First-principles data

## Si diffusion in fcc Cu (bulk)
RPBE results
remark: the same calculation in r2SCAN missed its lab check
energy of substitutional Si above the most favourable Si configuration there: 0.00 eV
relative energy of the substitutional Si–vacancy pair on Cu sites, referenced to the most stable Si state there: 0.91 eV